First-principles data

When WO5Se (P2_1/m) is calculated with r2SCAN+D4, the wavenumber of the softest optical phonon is 52 cm^-1, the ω_max(Γ) with LO–TO splitting is 1047 cm^-1, the total hyperbolic bandwidth is 586 cm^-1 and the lowest polar phonon frequency is 105 cm^-1. We ran r2SCAN+U on AlMnBaF7 (C2/c) and found that its wavenumber of the softest optical phonon is 39 cm^-1. When beta-Cu2V2O7 (C2/c) is calculated with r2SCAN+U, the wavenumber of the softest optical phonon is 56 cm^-1. When V7SbO20 (P1) is calculated with r2SCAN+rVV10, the wavenumber of the softest optical phonon is 83 cm^-1 and the ω_max(Γ) with LO–TO splitting is 1011 cm^-1. We ran r2SCAN+U+rVV10 on rhombohedral BiFeO3 (R3c) and found that its wavenumber of the softest optical phonon is 83 cm^-1. When SnCa3Te4 (Pm-3m) is calculated with r2SCAN+rVV10, the wavenumber of the softest optical phonon is 5 cm^-1 and the ω_max(Γ) with LO–TO splitting is 194 cm^-1. We ran r2SCAN+U on WNpO6 (R-3) and found that its wavenumber of the softest optical phonon is 110 cm^-1. When Pb7GeTe8 (Fm-3m) is calculated with r2SCAN+rVV10, the wavenumber of the softest optical phonon is -72 cm^-1 and the ω_max(Γ) with LO–TO splitting is 122 cm^-1. We ran r2SCAN+U on Be2Cu3B6O14 (P-43m) and found that its wavenumber of the softest optical phonon is 112 cm^-1. When BiTlTe2 (P6_3/mmc) is calculated with r2SCAN+rVV10, the wavenumber of the softest optical phonon is 26 cm^-1 and the ω_max(Γ) with LO–TO splitting is 138 cm^-1. When keatite SiO2 is calculated with r²SCAN, the wavenumber of the softest optical phonon is 14 cm^-1 and the width of the range with a negative dielectric constant within the 770–1250 cm⁻¹ window is 110 cm^-1. We ran r²SCAN on InCd12Na (Fm-3c) and found that its wavenumber of the softest optical phonon is 26 cm^-1, its highest Γ-point phonon frequency without LO–TO splitting is 152 cm^-1 and its in-phase vibration frequency of Na and its periodic replicas is 30 cm^-1. We ran r2SCAN+U+rVV10 on Cu2SrO3 (Cmmm) and found that its wavenumber of the softest optical phonon is 128 cm^-1. We ran r2SCAN+D4 on TiO(SeO3) (C2/m) and found that its wavenumber of the softest optical phonon is 36 cm^-1, its ω_max(Γ) with LO–TO splitting is 933 cm^-1, its total hyperbolic bandwidth is 571 cm^-1 and its lowest polar phonon frequency is 106 cm^-1. When MnLi2F4 (P4_122) is calculated with r2SCAN+U, the wavenumber of the softest optical phonon is 75 cm^-1. When IrSc2Ba3O9 (P-3m1) is calculated with r²SCAN, the wavenumber of the softest optical phonon is 64 cm^-1. When Ga19Pt8Sc3 (P6_3/mmc) is calculated with r²SCAN, the wavenumber of the softest optical phonon is 39 cm^-1, the highest Γ-point phonon frequency without LO–TO splitting is 258 cm^-1 and the in-phase vibration frequency of Sc and its periodic replicas is 159 cm^-1. When Mo4RhCr3Cu6O24 (C2/c) is calculated with r²SCAN, the wavenumber of the softest optical phonon is 95 cm^-1. We ran r2SCAN+D4 on ZrO(SeO3) (Pnma) and found that its wavenumber of the softest optical phonon is 32 cm^-1, its ω_max(Γ) with LO–TO splitting is 965 cm^-1, its total hyperbolic bandwidth is 687 cm^-1 and its lowest polar phonon frequency is 119 cm^-1. When V2TiO7 (Pa-3) is calculated with r2SCAN+U+rVV10, the wavenumber of the softest optical phonon is 62 cm^-1, the ω_max(Γ) with LO–TO splitting is 1056 cm^-1 and the width of the range with a negative dielectric constant within the 770–1250 cm⁻¹ window is 248 cm^-1. When Al2Dy2TeSe5 (Amm2) is calculated with r2SCAN+D4, the wavenumber of the softest optical phonon is 60 cm^-1, the ω_max(Γ) with LO–TO splitting is 381 cm^-1, the total hyperbolic bandwidth is 205 cm^-1 and the lowest polar phonon frequency is 60 cm^-1. We ran r2SCAN+U on Ca4CrV3O12 (P-1) and found that its wavenumber of the softest optical phonon is 120 cm^-1. We ran r2SCAN+U on Ca2CrVO6 (P21/c) and found that its wavenumber of the softest optical phonon is 127 cm^-1. We ran r2SCAN+U on V2IrCrCa4O12 (P-1) and found that its wavenumber of the softest optical phonon is 113 cm^-1.